Computed values

Task: estimate the GGA-PBE result for Sn substituting for Si in YIr2Si2 [I4/mmm] (1 in 10) (remark: doubtful: it includes the strain energy of another functional's geometry).
Answer: substitution energy 2.28 eV

Task: estimate the GGA-PBE result for N on the C site (N_C) (next to 3 Hf and 3 Ta) in HfTa2C3 [P-3m1, #164] (1/12 substitution) (remark: doubtful: it includes the strain energy of another functional's geometry).
Answer: substitution energy -1.51 eV

Q: What does vdW-DF2 give for Zn on the Ga site (Zn_Ga) (site 1 of 3) in Ga3Al2As5 [Cm, #8] (1/9 substitution) (remark: doubtful: it includes the strain energy of another functional's geometry)?
A: The substitution energy is 0.47 eV.

Q: What does optB88-vdW give for As on the S site (As_S) (site 4 of 9) in Hf3Zr2S9Se [Cm, #8] (1/18 substitution) (remark: doubtful: it includes the strain energy of another functional's geometry)?
A: The substitution energy is 2.77 eV.

Task: estimate the LDA result for N on the S site (N_S) in manganese monosulfide [R-3m, #166] (1/14 substitution) (remark: doubtful: it includes the strain energy of another functional's geometry).
Answer: substitution energy 0.47 eV

Q: What does PET-OMat-S (machine-learned potential) give for Co substituting for Ni in TiNiSi4 [R-3m] (1 in 4)?
A: The substitution energy is -0.28 eV.

Q: What does PET-OMat-S (machine-learned potential) give for Ga on the Al site (Ga_Al) in Heusler TiRu2Al [Fm-3m, #225] (1/8 substitution)?
A: The substitution energy is 0.60 eV.

Q: What does LDA give for Cd substituting for In (next to 1 As and 3 P) in In2AsP [P3m1] (1 in 18) (remark: doubtful: it includes the strain energy of another functional's geometry)?
A: The substitution energy is 0.83 eV.

Q: What does LDA give for Ge on the P site (Ge_P) (next to 4 Al) in GaAl4P5 [I-4, #82] (1/15 substitution)?
A: The substitution energy is 2.46 eV.

Q: What does LDA give for B on the C site (B_C) in zirconium sulfocarbide MAX phase [P63/mmc, #194] (1/8 substitution) (remark: doubtful: it includes the strain energy of another functional's geometry)?
A: The substitution energy is 0.62 eV.

Q: What does GGA-PBEsol give for Ga on the Si site (Ga_Si) in Co3NiSi8 [Pm-3m, #221] (1/16 substitution)?
A: The substitution energy is 0.72 eV.

Q: What does r²SCAN give for Ta substituting for W in WMo3C4 [Imm2] (1 in 4) (remark: doubtful: it includes the strain energy of another functional's geometry)?
A: The substitution energy is -0.26 eV.